Simulation summary

Within r2SCAN+rVV10 shifted to the HSE06 gap, KAgY2Br8 in P2/m is found to have a refractive index n at 39° from [100] (λ = 589 nm) of 1.85, a refractive index n along [010] at λ = 589 nm of 1.90 and a refractive index n for 589 nm light polarised at 42° to the c axis of 1.96.
CdLiFrSe<sub>2</sub> in I-4m2 was studied in r2SCAN+rVV10 shifted to the HSE06 gap, where its refractive index perpendicular to the c axis at 589 nm equals 2.40 and its refractive index at 589 nm for light polarized along c equals 2.35.
C<sub>10</sub>H<sub>16</sub>Cl<sub>4</sub>Se in C2/c was studied in r2SCAN+rVV10 shifted to the HSE06 gap, where its refractive index n along [010] at λ = 589 nm equals 1.73, its refractive index n at 16° from [100] (λ = 589 nm) equals 1.74 and its refractive index n for 589 nm light polarised at 28° to the c axis equals 1.99.
Within r2SCAN shifted to the HSE06 gap, MoU<sub>3</sub>Na<sub>4</sub>N<sub>8</sub> in R-3m is found to have a refractive index perpendicular to the c axis at 589 nm of 2.62 and a refractive index at 589 nm for light polarized along c of 2.32.
Within r2SCAN+rVV10 shifted to the HSE06 gap, MgTe in P4/nmm is found to have a refractive index perpendicular to the c axis at 589 nm of 2.60 and a refractive index at 589 nm for light polarized along c of 2.55.
Ti<sub>2</sub>ScBiBa<sub>2</sub>O<sub>9</sub> in Cmmm was studied in r2SCAN shifted to the HSE06 gap, where its index of refraction along a at a wavelength of 589 nm equals 2.47, its refractive index n along [010] at λ = 589 nm equals 2.49 and its refractive index at 589 nm for light polarized along c equals 2.47.
CdUMoO6 in #102 was studied in r2SCAN+U shifted to the HSE06 gap, where its refractive index perpendicular to the c axis at 589 nm equals 2.97 and its refractive index at 589 nm for light polarized along c equals 2.92.
Na<sub>2</sub>AsS<sub>3</sub> in C2/m was studied in r2SCAN shifted to the HSE06 gap, where its n(589 nm) nearly ⊥ ab equals 2.15, its refractive index n at 8° from [100] (λ = 589 nm) equals 2.20 and its refractive index n along [010] at λ = 589 nm equals 2.28.
Within r2SCAN shifted to the HSE06 gap, Sm2FeN3 in Immm is found to have an index of refraction along a at a wavelength of 589 nm of 2.59, a refractive index n along [010] at λ = 589 nm of 5.34 and a refractive index at 589 nm for light polarized along c of 5.03.
Within r2SCAN+U+rVV10 shifted to the HSE06 gap, Mn<sub>3</sub>MgBr<sub>8</sub> in R-3m is found to have a refractive index perpendicular to the c axis at 589 nm of 1.98 and a refractive index at 589 nm for light polarized along c of 1.93.
MgN<sub>2</sub>H<sub>6</sub>Br<sub>2</sub> in Pnma was studied in r2SCAN+rVV10 shifted to the HSE06 gap, where its index of refraction along a at a wavelength of 589 nm equals 1.71, its refractive index n along [010] at λ = 589 nm equals 1.73 and its refractive index at 589 nm for light polarized along c equals 1.71.
Within r2SCAN shifted to the HSE06 gap+SOC, PoCl in C2/m is found to have a refractive index n along [010] at λ = 589 nm of 3.72, a refractive index at 589 nm for light polarized along c of 3.25 and a RI (589 nm, ⊥ bc plane) of 4.45.